one Sr atom on free-standing monolayer 1T-SnS2 with two S vacancies, one in each face and as close as they can be by HSE06+rVV10 on r²SCAN+rVV10 geometries (remark: the same calculation in r2SCAN+rVV10 missed its lab check; a lower state that displaces an atom of the sheet isn't counted) => energy relative to an adatom on the pristine sheet (at its deepest site) -0.83 eV